Calculated properties

Cs1 Li3 Se4 Zn2 (space group I-4m2)
functional: HSE
computed band gap: 3.03 eV